First-principles data

Within DFT (r2SCAN), Ag2Sb2SeS5 [Cm] is found to have a ρ_calc of 4.645 g cm⁻³, a mean nearest-neighbour distance of 2.485 Å, a length of lattice vector a of 14.55 Å, a lattice constant b of 3.805 Å, a cell parameter along the c axis of 9.563 Å and a β (conventional cell) of 109.4 °.